With r2SCAN, we obtain for the cubic Laves phase LaRh<sub>2</sub>(111) surface (half a plane of Rh termination above La) a surface energy of 1.56 J/m². With r2SCAN, we obtain for the Al<sub>5</sub>Fe<sub>6</sub>Nb(011) surface in Immm, No. 71 (half a plane of Al termination above Fe, Al, Fe and Al) a surface energy of 2.14 J/m². With PBE0, we obtain for the (Ta<sub>Hf</sub>–Si<sub>Hf</sub>) defect complex in ferroelectric orthorhombic hafnium oxide (remark: some electrons of Si_Hf–Ta_Hf(-7) may be the host's own; Si_Hf–Ta_Hf(-7) may not be converged; some electrons of Ta_Hf(-5) may be the host's own; Ta_Hf(-5) may not be converged) a binding energy (positive if they attract) (Si_Hf(-2) + Ta_Hf(-5) → Si_Hf–Ta_Hf(-7)) of -0.82 eV. With HSE06, we obtain for a disordered solid solution of Co<sub>x</sub>Mg<sub>1−x</sub>CrO<sub>4</sub> (x = 0.5) in Cmcm, No. 63 a calculated band gap of 2.80 eV. Calculations on the (V<sub>O</sub>–Sn<sub>Ga</sub>) defect complex in InGaZnO<sub>4</sub> (IGZO) in P2/m, No. 10 (atomically ordered alloy) with HSE06 yield a binding energy (positive if they attract) (Fermi level at the valence band's top) of -1.62 eV, a binding energy (positive if they attract) (Fermi level at mid-gap) of -0.85 eV, a binding energy (positive if they attract) (Fermi level at the conduction band's bottom) of 1.22 eV and a binding energy (positive if they attract) (between neutral defects) of 1.22 eV. Calculations on a Cl<sub>O</sub> center in Mg<sub>2</sub>GeO<sub>4</sub> (magnesium orthogermanate) in Fd-3m, No. 227 (under the most favorable growth conditions for the defect) with r²SCAN with HSE06 band edges yield a formation energy with Fermi level in mid gap of 2.05 eV. With HSE06, we obtain for a (100)-oriented surface of LuPS<sub>4</sub> (lutetium thiophosphate) in P2<sub>1</sub>/c, No. 14 (S termination above S and S, from the bulk band edges) an electron affinity of 3.96 eV. Calculations on a dilute Ga solute in C40 NbSi2 in P6222 with r2SCAN (remark: it replaces Si; with a chemical potential of -0.3 eV for the replaced atom) yield a heat of solution from its element of 0.06 eV.